Computed values

Crystal & Symmetry & Theory & Remark & Frequency of the lowest Γ-point optical mode (negative values denote imaginary frequencies) [cm-1] \\
\hline
AgNaF2 & C2/m & DFT (PBEsol) & - & 91.40 \\
MoW4Nb & P3m1 & PET-OMAD-S (machine-learned potential) & - & 139.2 \\
Zr4Mg3 & P6_3/m & PET-OMAD-S (machine-learned potential) & - & 81.31 \\
AlPd2ScSr & I-4m2 & MACE-MPA-0 (machine-learned potential) & - & 85.68 \\
AlGaIn2Te4 & I-42m & DFT (PBEsol) & - & -31.49 \\
Pd2Mg4Ca & P4_2/mnm & DFT (PBEsol) & - & 55.53 \\
BiAgSr2 & Fm-3m & PBEsol+D3(BJ) & - & 69.77 \\
Sn2Se3Te & Pmn2_1 & rVV10 & doubtful: it relaxed to a cell whose proportions differ from the given one's by over 8% & 22.46 \\
AlW4Ta5 & P4/mmm & PET-OMat-S (machine-learned potential) & - & 44.63 \\
NbW2TiO8 & Cmm2 & DFT (PBEsol) & - & 104.0 \\
GaInNAs & P3m1 & SevenNet-0 (machine-learned potential) & - & 61.18 \\
Sr2Ca6Ir & Fm-3m & DFT (PBEsol) & - & 43.22 \\
Rb2TeO2F4 & I4/m & DFT (PBEsol) & - & 67.64 \\
Cs2AuBr7 & I4/mmm & DFT (PBEsol) & - & 22.24 \\
PdRhLaP2 & P4/nmm & DFT (PBEsol) & - & 88.12 \\
Mo5W2 & I4/mmm & DFT (PBEsol) & - & 87.07 \\